Calculated properties

monoclinic SiTeS (space group P21/c, #14) by r²SCAN+rVV10 -> modulus of rigidity (G) 7 GPa, E-modulus 18 GPa
rhombohedral In3Te4 (space group R-3m, #166) by optB86b-vdW -> heat of formation -0.28 eV per atom
monoclinic Sr2SiS4 (space group P21, #4) by r²SCANh (remark: without LO-TO splitting) -> top zone-centre optical mode 550 1/cm
hexagonal Nb2RuAl3 (space group P63/mmc, #194) by r2SCAN -> 300 K resistivity of 8-nm-wide square nanowires calculated with the r²SCAN functional 49.0 uOhm cm
CaGaP (space group Cmcm), temperature: 300 by Boltzmann equation in r²SCAN -> mean fractional phonon linewidth ⟨Γ/ω⟩ at T = 300 K from r²SCAN 1.2 %, off-diagonal share of the lattice thermal conductivity at 300 K from r2SCAN Boltzmann transport 1.69 %
monoclinic Lu3AlO6 (space group P21/m, #11) by r²SCAN+rVV10 -> volume 12.3 Å^3/atom
monoclinic Ag2CdSnTe3S (space group Cm, #8) by r²SCAN+rVV10 -> modulus of rigidity (G) 13 GPa, E-modulus 35 GPa
C49 hafnium disilicide (space group Cmcm, #63) by r²SCAN+rVV10 -> incompressibility 139 GPa
monoclinic Ca4Ag2O7 (space group P21/c, #14), temperature: 600, carriers: holes, doping: 19 by r²SCAN+U -> best-to-worst-axis S²σ ratio at 600 K from AMSET, at the hole concentration that maximises the best-axis S²σ 12.1, maximum p-type thermoelectric figure of merit at 600 K (assumed κ_L) 0.16, valence-band deformation potential 1.9 eV, ε_inf specified in the AMSET settings 6.7, ε_s (AMSET input) 17.5
orthorhombic V5Cr (space group Cmmm, #65) by revTPSS -> calculated VBM–CBM gap 0.00 eV
InAlSeS2 (space group P61) by an independent-particle absorption spectrum (r²SCAN+rVV10, shifted to HSE06's gap) -> theoretical maximum solar cell efficiency for a film 30 nm thick 1.04 %, calculated optical absorption edge minus bandgap 0.24 eV, birefringence Δn at 589 nm 0.006, refractive index at a wavelength of 589 nm 2.53
Mn6O11(OH) (space group Cc) by r2SCAN -> net magnetization 0.00 μ_B/atom